{"formula": "C2Na2NiO6", "sg": "#148", "xc": "hybrid DFT (HSE06)", "theoretical band gap E_g [eV]": 5.15}
{"formula": "HgKNaS2", "sg": "#67", "xc": "r2SCAN+rVV10", "theoretical band gap E_g [eV]": 2.43}
{"formula": "LiNa2NpS4", "sg": "#10", "xc": "hybrid DFT (HSE06)", "theoretical band gap E_g [eV]": 1.76}
{"formula": "GeNaO5P", "sg": "#15", "xc": "hybrid DFT (HSE06)", "theoretical band gap E_g [eV]": 5.66}
{"formula": "BaMgAg3", "sg": "P63/mmc", "xc": "DFT (r2SCAN)", "theoretical band gap E_g [eV]": 0.00}
{"formula": "RaAg6F12", "sg": "R-3m", "xc": "hybrid DFT (HSE06)", "theoretical band gap E_g [eV]": 0.73}
{"formula": "Ba4Br6O", "sg": "#186", "xc": "hybrid DFT (HSE06)", "theoretical band gap E_g [eV]": 5.72}
{"formula": "BaSr(SeO3)2", "sg": "R-3", "xc": "hybrid DFT (HSE06)", "theoretical band gap E_g [eV]": 5.66}
{"formula": "C13H16AgClN2", "sg": "P-1", "xc": "hybrid DFT (HSE06)", "theoretical band gap E_g [eV]": 4.63}
{"formula": "AgBa4Bi8", "sg": "#25", "xc": "r2SCAN+rVV10", "theoretical band gap E_g [eV]": 0.00}
{"formula": "K2CoBr2F2", "sg": "C2/m", "xc": "hybrid DFT (HSE06)", "theoretical band gap E_g [eV]": 4.69}
{"formula": "Hg2O6PbU", "sg": "#148", "xc": "hybrid DFT (HSE06)", "theoretical band gap E_g [eV]": 2.64}
{"formula": "ClGaI2", "sg": "#2", "xc": "hybrid DFT (HSE06)", "theoretical band gap E_g [eV]": 3.20}
{"formula": "MnSn2F11", "sg": "C2", "xc": "r2SCAN+U", "theoretical band gap E_g [eV]": 1.30}
{"formula": "Nb4S8Ta", "sg": "#194", "xc": "hybrid DFT (HSE06)", "theoretical band gap E_g [eV]": 0.00}
{"formula": "Cu4Y11Zn9", "sg": "#65", "xc": "DFT (r2SCAN)", "theoretical band gap E_g [eV]": 0.00}
{"formula": "Mo2Nb2Ta", "sg": "#63", "xc": "DFT (r2SCAN)", "theoretical band gap E_g [eV]": 0.00}
{"formula": "C4H14Cl2N2", "sg": "#14", "xc": "hybrid DFT (HSE06)", "theoretical band gap E_g [eV]": 6.82}
{"formula": "YScO3", "sg": "Pnma", "xc": "hybrid DFT (HSE06)", "theoretical band gap E_g [eV]": 6.33, "expt.": "YScO3 (amorphous): band gap = 6.0 eV (film)"}
{"formula": "BaNpO2(PO4)·H2O", "sg": "#14", "xc": "hybrid DFT (HSE06)", "theoretical band gap E_g [eV]": 4.09}
{"formula": "HfN2Ti", "sg": "#194", "xc": "hybrid DFT (HSE06)", "theoretical band gap E_g [eV]": 0.00}
{"formula": "BaTm2ZnO5", "sg": "Pnma", "xc": "hybrid DFT (HSE06)", "remark": "4f levels left out", "theoretical band gap E_g [eV]": 4.73}
{"formula": "AgBiBr6Fr2", "sg": "#225", "xc": "r2SCAN+rVV10", "theoretical band gap E_g [eV]": 1.61}
{"formula": "ErSn6V6", "sg": "#191", "xc": "DFT (r2SCAN)", "remark": "4f levels left out", "theoretical band gap E_g [eV]": 0.00}